{"formula": "*CCHCHC(CH)CHC + *O → *CCHCHC(C)CHC + *OH on Ru(0001)", "xc": "optB88-vdW//rev-vdW-DF2", "remark": "not checked against measurements", "reaction energy for separately adsorbed reactants and products [eV]": 0.52}